First-principles data

tetragonal strontium scandium antimonide SrScSb (space group I4/mmm), Zr incorporated on the Sc sublattice (Zr_{Sc}), on 1 of 10 sublattice sites / DFT-HSE06 / DOS near EF (about ±0.4 eV): 0.766 states/eV per atom
CoAg2Cu (space group Pmm2), Fe substituting for Cu, 1 in 8 / SOGGA (remark: doubtful: it includes the strain energy of another functional's geometry) / energy of substitution: 0.4 eV
Pd2Al (space group Pnma), (001) surface, 11.7 Å film / mTASK / DOS near EF (about ±0.2 eV): 0.365 states/eV per atom
ordered Hf0.75Ti0.25Te2, Bi incorporated on the Te sublattice (Bi_{Te}) (next to 3 Hf) in a sheet, on 1 of 24 sublattice sites / DFT-r2SCAN / energy of substitution: 1.9 eV
tetragonal Sc-Cr-Ga compound ScCr2Ga4(101) (space group I4/mmm), film 3.9 angstroms in thickness / PBEsol+SOC / DOS near EF (about ±0.2 eV): 0.905 states/eV per atom / largest on-site spin moment: 0.059 Bohr magnetons / highest atom-resolved orbital moment mL in absolute value: 0.001 Bohr magnetons
rhombohedral vanadium iron aluminum silicide VFe4AlSi2 (space group R-3m), Mo incorporated on the vanadium sublattice (Mo_{V}), on 1 of 4 sublattice sites / DFT-r2SCAN / energy of substitution: 2.0 eV
tetragonal Y5SbBi4(100) (space group I4/m), film 9.8 angstroms in thickness / DFT-r2SCAN / E_surf: 0.8 J m-2
orthorhombic W3MoS2Te6 (space group Pmm2), neutral S-on-W antisite defect (S_{W}) (site 2 of 3), 48-atom supercell, referenced to the pure elements / DFT-HSE06 (remark: doubtful: it includes the strain energy of another functional's geometry) / E_f: 4.3 eV
GeS2 (space group P42/nmc), Ru substituting for Ge, 1 in 8 / HSE06+D3(BJ) (remark: doubtful: it includes the strain energy of another functional's geometry) / energy of substitution: 1.8 eV
monoclinic ordered Sn0.125Ge0.875 (space group Pm), neutral Sn vacancy (V_{Sn}) (site 1 of 2), 32-atom cell, Ge-rich growth conditions / DFT-r2SCAN / E_f: 2.7 eV
tetragonal Hf-Pd-Cu compound HfPdCu(110) (space group I4mm), film 14.3 angstroms in thickness / DFT-PBEsol / work function: 4.5 eV
tetragonal Au-Cu compound Au4Cu3(100) (space group I4/mmm), film 5.8 angstroms in thickness / DFT-r2SCAN / E_surf: 1.2 J m-2
monoclinic MoVSe2Te2 (space group Pm), 2D sheet, 2L / r2SCAN+rVV10 / DOS near EF (about ±0.2 eV): 0.307 states/eV per atom / spin polarization near the Fermi level: -58.08 % / largest on-site spin moment: 1.101 Bohr magnetons
hexagonal vanadium gallium carbide V2GaC (space group P6_3/mmc), Y incorporated on the vanadium sublattice (Y_{V}), x_Y = 6.25% / DFT-r2SCAN / DOS near EF (about ±0.4 eV): 0.553 states/eV per atom
tetragonal magnesium zinc selenide MgZn2Se3(100) (space group I-4m2), film 10.1 angstroms in thickness / PBEsol+D3 / calculated band gap: 2.2 eV
hexagonal Ta5BGe3 (space group P6_3/mcm), neutral Ge vacancy (V_{Ge}), 36-atom supercell, referenced to the pure elements / r2SCAN+rVV10+SOC (remark: doubtful: it includes the strain energy of another functional's geometry) / E_f: 2.4 eV
La2ZnO2 (space group I4/mmm), C substituting for O, 1 in 10 / r2SCAN+D3(BJ)-ATM / DOS near EF (about ±0.4 eV): 0.323 states/eV per atom
trigonal iridium bismuth oxide Ir2BiO6(11-20) (space group P-31m), film 10.6 angstroms in thickness / HISS (remark: not the ground state) / net spin moment: 0.3 μB/atom
tetragonal Ca4Sb2S (space group I-42d), neutral interstitial Ca (Ca_{i}), 28-atom supercell / MS1 (remark: doubtful) / net μ_spin per cell: 1.991 Bohr magnetons
Au2C3Se3 (space group P-1) / DFT-PBEsol / heat of formation: 0.2 eV atom⁻¹
hexagonal nickel chloride NiCl2 (space group P6_3mc), 2D sheet, 2L / r2SCAN+rVV10 / cleavage energy: 0.2 J m-2
orthorhombic Sc2CrSbO8 (space group Cmmm) / DFT (LDA) / largest on-site spin moment: 1.046 Bohr magnetons
trigonal ordered Sn0.4375Ge0.375Si0.1875 (space group P3m1), neutral Sn-on-Ge antisite defect (Sn_{Ge}) (site 5 of 6), 48-atom supercell / DFT-r2SCAN / average outward displacement of the defect's nearest neighbors: 0.139 angstrom / maximum change in position of a host atom: 0.162 angstrom
monoclinic BaSr3N2FBr (space group P2/m) / DFT-r2SCAN / energy of mixing ΔE_mix (reference states: Ba4N2FBr and Sr4N2FBr, both in space group R-3m): 11.51 meV atom⁻¹